DFT results

We ran transition-state theory on r²SCAN+rVV10 (no better than guessing on published processes) on the initial uptake of MoCl5 after the inhibitor aniline (100 Pa; a layer with a one-molecule gap in each cell wherever it stays) on bare Mo(110) surface versus the β-Si3N4(0001) surface with 6.0 OH per nm² and 6.0 NH per nm² (precursor at 10 Pa) (remark: this method missed its lab check on sticking probabilities; first steps on ideal surfaces, not a film's selectivity; the slab has a lower form; this approach missed its lab check on selectivity; uptake on Mo(110) may be too high; uptake on hydroxylated Si3N4 may be too high) and found that its log10 of the uptake rate ratio, Mo(110) versus hydroxyl-terminated Si3N4, 400 °C is 4.8 and its log10 of the uptake rate ratio, Mo(110) versus hydroxyl-terminated Si3N4, 550 °C is 4.7.